Simulation summary

ωB97X-D3(BJ) gives the transition state of the gas-phase protolysis Ta((CH3)3CN)(N(CH3)2)3 + H2O2 → Ta((CH3)3CN)(N(CH3)2)2(OOH) + HN(CH3)2 (singlet path) a d(H–N) of the forming bond of 1.24 angstrom and a MBO(H···N) for the bond being formed of 0.51.

ωB97X-D3(BJ) predicts that the product complex of the gas-phase protolysis Al(N(CH3)2)3 + N2H4 → Al(N(CH3)2)2(NH2NH) + HN(CH3)2 (singlet) has a hydrogen–nitrogen distance for the bond that the reaction forms of 1.03 angstrom and a Mayer bond order of the new H–N bond made by the reaction of 0.90.

ωB97X-D3(BJ) gives the reactant complex of the gas-phase reaction Mo(MeCp)(CO)(NO) + SiH3NHSiH3 → MoH(N(SiH3)2)(MeCp)(CO)(NO) (singlet; second reactant: a molecular model of an imide bridge; surface modeled: silicon nitride) a d(H–N) for the bond broken by the reaction of 1.01 angstrom, a Mayer bond order of the H–N bond broken in the reaction of 0.91, a molybdenum–hydrogen distance for the bond that the reaction forms of 4.43 angstrom, a Mayer bond order of the new Mo–H bond made by the reaction of 0.00, a molybdenum–nitrogen distance for the bond that the reaction forms of 3.55 angstrom and a Mayer bond order of the new Mo–N bond made by the reaction of 0.00.